Calculated properties

Calculations on vacancy-assisted tin migration in RhSi (rhodium silicide) (Pnma, orthorhombic) (on Si's site, paired with a vacancy of Si, axes b < a < c) with PBEsol on r²SCAN geometries (remark: not checked against measurements; activation energies built on it missed their lab check) yield a migration barrier (along [010]) of 1.43 eV, a upper bound on the migration barrier (in all three dimensions) of 2.72 eV and a top of the highest hop in which the guest moves (above the lowest guest-vacancy pair) of 1.38 eV.
With GGA-PBEsol, we obtain for the silicon vacancy on the (110)-oriented surface of C11b-structured MoSi2 with both Mo and Si in the terminating layer (ideal cut) (remark: the same calculation in r2SCAN missed its lab check on pure metals' adatoms; this ideal face wouldn't be stable in equilibrium) a migration barrier (along [-110]) of 0.64 eV and a migration barrier (across [-110]) of 0.66 eV.
Calculations on the sublimation 1/2 Fe2(ptac)4(OEt)2(s) → FeC18F6H25O5(g) (molecular crystal, space group P-1, 1 formula unit per primitive cell) with rev-vdW-DF2 (remark: this method missed its lab check on differences between like compounds; this functional's sublimation energies depend on the pseudopotentials) yield a static sublimation energy (no vibrations) of 157.1 kJ/mol and a sublimation enthalpy at 298 K (estimated as the static energy minus 2RT) of 152.2 kJ/mol.
With HSE06 ΔSCF, we obtain for a Hf atom (bonded to 7 O at 1.96 to 2.69 Å; 2.3 Å from the defect's centre; 2.0 Å into the amorphous HfO2 from the interface at the Ga face (0001) of GaN) at an O vacancy (charge +2; 2.5 Å into the amorphous HfO2 from the interface at the Ga face (0001) of GaN) in a stack of HfO2 on (0001) GaN (remark: atoms' shifts narrowly missed their lab check; one small model of the interface; the frozen core made Hf's shifts 21% too large in test molecules) a core-level Hf 4f binding-energy shift (relative to the same atom without the defect) of 0.84 eV.
Calculations on one Kr atom in non-crystalline Y2Si2O7 (at one cell's bottleneck, in a ring of 2 Y, 3 Si and 5 O atoms, centred 1.69 Å from the nearest atom of the undisturbed glass, closest contact Kr to O 2.53 Å) with r²SCAN on r²SCAN+rVV10 geometries (remark: not checked against measurements; a learned potential made the glass; bonds of the glass change) yield a barrier to permeation (highest point of the easiest path through the glass, relative to the free gas) of 4.15 eV and a barrier to diffusion (highest point of the easiest path through the glass, relative to the lowest site) of 3.05 eV.
With r²SCAN+rVV10, we obtain for the band of the antisymmetric C-H stretch of CH3 bonded to N (the lower in wavenumber of 2 such; 2 modes per cell) at the reacting site after the step Hf(NMe2)4 → Hf(NMe2)3* + NMe2* on pristine Ge(100) in the p(2×2) asymmetric-dimer structure (1.3 nm² cell) (remark: the product may have lower forms) a harmonic wavenumber of the band's lowest mode of 2996 cm-1 and a harmonic wavenumber of the band's highest mode of 3005 cm-1.
Calculations on the gas-phase reaction CH3CH2NH2 → C2H4 + NH3 with RPBE//PBE0-D3(BJ) (remark: the same calculation in ωB97M-V missed its lab check on main-group barriers) yield an activation enthalpy at 298 K (one step) of 254.5 kJ/mol.
Calculations on a Br atom (bonded to Si, and to Ir of the surface; one of 3 alike) of intact adsorbed SiBr4 on Ir(111)-(2×2) with 0.25 ML of O in fcc sites (coverage 0.98 per nm²) with RPBE ΔSCF on r²SCAN+rVV10 geometries (remark: its lab check passed, but had no case like this; at best metastable, as a reacted form is lower) yield a core-level Br 3d5/2 binding energy (from the Fermi level, calibrated to one measured line) of 68.75 eV.
Calculations on a short-circuited W(110)/ZrO2(001)/W(110) capacitor with a polar Pca2_1 film (8 cation planes thick, bcc W strained to fit the film, abrupt single-domain model, polarization counted from cubic fluorite, with 1/2 N added for each outermost cation at its top interface, polarized away from the top interface, planes counted from the interface that the polarization points away from) with r²SCAN+rVV10 (remark: not checked against measurements) yield a mean cation Bader charge in cation plane 1 of 2.55 e, a mean cation Bader charge in cation plane 2 of 2.68 e, a mean cation Bader charge in cation plane 3 of 2.68 e, a mean cation Bader charge in cation plane 4 of 2.68 e, a mean cation Bader charge in cation plane 5 of 2.68 e and a mean cation Bader charge in cation plane 6 of 2.68 e.
With r²SCAN, we obtain for Cl_{O}–Hf_{Al} in α-alumina (R-3c, rhombohedral) (in its lowest form at each charge) (remark: the pair may not be bound; not checked against measurements) a lowest principal value of the elastic dipole (positive if it expands the crystal) (charge +2, Fermi level at the valence band top) of 25.4 eV, a middle principal value of the elastic dipole (positive if it expands the crystal) (charge +2, Fermi level at the valence band top) of 32.4 eV and a highest principal value of the elastic dipole (positive if it expands the crystal) (charge +2, Fermi level at the valence band top) of 44.6 eV.
Calculations on asymmetric Σ75 boundary between bcc Mo grains with (3 -4 0) and (2 -11 10) boundary planes, misorientation 52.2°, with an interstitial F atom (site ranked 117 of 129 from the most stable by a learned potential, 0.67 solute atoms per nm²) with GGA-PBEsol (remark: not checked against measurements) yield a segregation energy from its most stable site in bulk Mo (negative if bound) of -0.21 eV.
With r²SCAN+rVV10, we obtain for the etch step (*O)3Si(OH) + HF(g) → (*O)2SiF(OH) + *OH (HF breaking the Si-O back bond, with a neighbouring group of the surface as the proton's relay) on α-quartz SiO2(10-10) with a vicinal silanol density of 7.6 nm⁻² (1.31 nm² cell) a highest occupied level of the slab (before the step, relative to vacuum) of -8.50 eV, a lowest unoccupied level of the slab (before the step, relative to vacuum) of -2.06 eV and a change in the cell's outward dipole (with the products adsorbed, from the surface before the step) of -0.11 e Å.
Calculations on the band of the bend of GeH bonded to B, Ge and two Si (mixed with the Ge-B stretch of BH2 bonded to two Ge; 2 modes per cell) at the reacting site after the step BH3(g) + H* → BH2* + H2(g) (at a surface Ge atom next to Ge) on Si(001)(2×1)-H (2.4 nm² cell) with r²SCAN+rVV10 (remark: the product may have lower forms) yield a share of the named motion in the band of 69 %.
Calculations on B_{N}–B_{N} in h-boron nitride (P63/mmc, hexagonal) (at the measured lattice, charge +1, spin 1/2, about Cs symmetry, nucleus: N with 3 B at 1.40 to 1.42 Å, 2.51 Å from the atom with the most spin) with DD-PBE0 on HSE06 geometries yield an isotropic ¹⁴N hyperfine coupling a of 2.73 MHz, an axial ¹⁴N hyperfine coupling b (A∥ = a + 2b) of 4.37 MHz, a quadrupole coupling eQVzz/h of ¹⁴N of 1.43 MHz and a net spin on the atom (in its Voronoi cell) of 0.079 electrons.
Calculations on a Ga atom (bonded to 5 O; to 4 O without the defect; 2.64 Å from the defect) at an O vacancy (charge 0; the missing O was bonded to 3 Ga; nearest metals Ga at 1.6 Å, Ga at 2.5 Å, Zn at 2.6 Å, Ga at 2.6 Å and Ga at 3.3 Å) in amorphous In-Ga-Zn oxide (In:Ga:Zn = 1:3:2) with HSE06 on r²SCAN geometries (remark: such values missed their lab check; a learned potential made the glass) yield a quadrupole coupling C_Q of ⁷¹Ga of -16.9 MHz.
Calculations on an O atom (neighbours Ga at 1.78 Å (which has 3 O), In at 2.05 Å (5 O), In at 2.14 Å (6 O); 3.09 Å from the defect) at an O vacancy (charge +1; the missing O was bonded to 3 Ga; nearest metals Ga at 1.9 Å, Ga at 2.0 Å, Ga at 2.4 Å, Ga at 2.9 Å and In at 3.7 Å) in amorphous InGaO_x (In/Ga = 1/5) with HSE06 on r²SCAN geometries (remark: a learned potential made the glass; this form is never the stable one in HSE06) yield a net s spin on the atom (in its PAW sphere) of 0.003 electrons and a net p spin on the atom (in its PAW sphere) of 0.039 electrons.
With binary-encounter-Bethe (BEB) theory on Hartree-Fock orbitals with an ωB97M-V threshold, we obtain for gaseous CrOBr2 (name: dibromooxochromium) (remark: not checked against measurements; its ionization threshold is unsure) a total electron-impact ionization cross section at 12 eV of 0.260 Å².
With PW6B95-D3(BJ)//ωB97X-D3(BJ), we obtain for an intermediate species in the vapor-phase ligand exchange of RhCl(PF3)2 with SiH(CH3)3 producing RhH(PF3)2 and SiCl(CH3)3 (singlet, whose only reacting bonds are the old Rh-Cl and the new Rh-H) (remark: not checked against measurements) an enthalpy at 298 K relative to the separated reactants of -92.5 kJ/mol.
With DD-PBE0 on HSE06 geometries, we obtain for Rh_{Ga} in beta-gallium oxide (charge +2, spin 1, on the Ga site with 6 O at a mean 2.00 Å, about Cs symmetry, nucleus: Rh with 6 O at 1.91 to 2.01 Å, part of the defect and with the most spin) a net spin on the atom (in its Voronoi cell) of 1.092 electrons.
Calculations on (Lu, F)-codoped TiO2 in the α-PbO2 structure (1 Lu_Ti + 1 F_O in 16 f.u.) (lowest arrangement found, stress-free, space group P1) with r²SCAN+rVV10 (remark: not checked against measurements; the α-PbO2-type cell's phonons weren't tested) yield a mean bond length of Ti of 1.939 Å, an effective coordination number of Ti of 5.5, a mean bond length of Lu of 2.128 Å and an effective coordination number of Lu of 5.9.
With ωB97X-D3(BJ), we obtain for the complex of PtHF5 with SiHCl2F formed when PtF6 and SiH2Cl2 exchange ligands in the gas phase (triplet) a Si-F distance (bond that the reaction forms) of 1.61 Å and a Si-F Mayer bond order (bond that the reaction forms) of 1.01.
With HSE06-D3(BJ)//r²SCAN+rVV10, we obtain for the reaction Sc(NMe2)* + F* + Ga(NMe2)3(g) → Sc(NMe2)2* + GaF(NMe2)2(g) at a top Sc atom (originally bonded to 6 F) on sixfold-coordinated site on ScF3(100) (1.62 nm² cell) (remark: not checked against measurements; a state may be metastable) a reaction energy of the ligand's uptake of 0.62 eV.
With RPBE//rev-vdW-DF2, we obtain for RhCp(CO)2 adsorbed on Rh(211) precovered with 11.2 H per nm² (1.78 nm² cell) (remark: the same calculation in rev-vdW-DF2 missed its lab check on clean surfaces; an adsorbate's ring lies on the surface, and has nearly left its metal) an adsorption energy (negative if bound) of -1.20 eV.
Calculations on a Ga atom (with a share of the trapped electrons; neighbours O at 1.85, 1.89 and 1.92 Å; nearest metal Ga at 2.49 Å; 1.52 Å from the defect) at an O vacancy (charge 0; the missing O was bonded to 3 Ga; nearest metals Ga at 1.5 Å, Ga at 1.5 Å, Ga at 2.0 Å, Ga at 3.2 Å and Zn at 3.3 Å) in amorphous GaZnO_x (Ga/Zn = 5/1) with r²SCAN (remark: not checked against measurements; a learned potential made the glass; with the core hole its sign may differ) yield an initial-state Ga 1s binding-energy shift (relative to its element's mean in the defect-free film) of -0.30 eV and an initial-state Ga 1s binding-energy shift (relative to the same atom without the defect) of -0.39 eV.